First-principles data

RbTcF$_{6}$ (Fm$\bar{3}$m) ((110) biaxial strain, ε = +3%) was studied in GGA-PBEsol, where its lowest optical phonon frequency at Γ (imaginary shown as negative) equals 14.05 cm^-1.
Cu$_{2}$CdTiS$_{2}$Se$_{2}$ (Fmm2) was studied in r²SCAN, where its lowest optical phonon frequency at Γ (imaginary shown as negative) equals 54.08 cm^-1.
In$_{3}$Al$_{2}$P$_{3}$As$_{2}$ (Imm2) ((001) biaxial strain, ε = -2%) was studied in GGA-PBEsol, where its lowest optical phonon frequency at Γ (imaginary shown as negative) equals 42.83 cm^-1.
Within MACE-MPA-0 (machine-learned potential), TiCuB (P$\bar{3}$m1) is found to have a lowest optical phonon frequency at Γ (imaginary shown as negative) of 83.17 cm^-1.
Within GGA-PBEsol, Mg$_{2}$CdTeO$_{6}$ (R3) is found to have a lowest optical phonon frequency at Γ (imaginary shown as negative) of 108.3 cm^-1, a mean electronic dielectric constant ε$_{∞}$ of 4.061, a static refractive index n(0) averaged over directions of 2.015 and a double refraction (n$_{e}$ − n$_{o}$) of -0.003.
LaAlSeS (Pm) ((001) biaxial strain, ε = -0.8%) was studied in GGA-PBEsol, where its lowest optical phonon frequency at Γ (imaginary shown as negative) equals 114.9 cm^-1.
Within GGA-PBEsol, RuPSe (P2$_{1}$/c) ((001) biaxial strain, ε = +0.75%) is found to have a lowest optical phonon frequency at Γ (imaginary shown as negative) of 132.6 cm^-1.
Within PET-OMat-S (machine-learned potential), KRbMg2Bi2 (P4mm) is found to have a lowest optical phonon frequency at Γ (imaginary shown as negative) of 49.75 cm^-1, a lattice thermal conductivity at 300 K, averaged over x, y and z of 1.441 W/m·K, a phonon thermal conductivity perpendicular to the c-axis at 300 K of 1.879 W/m·K, a lattice thermal conductivity parallel to c (300 K) of 0.566 W/m·K and a mean κ$_{lat}$ of the monoisotopic crystal at T = 300 K of 1.456 W/m·K.